| Compound | Symmetry | System | Method | Density of states within about 0.2 eV of the Fermi level [states/eV per atom] |
|---|---|---|---|---|
| BiSn$_{2}$AgNi$_{3}$ | Cm, No. 8 | (010) surface plane, t$_{film}$ = 6.3 Å | HSE06 | 0.413 |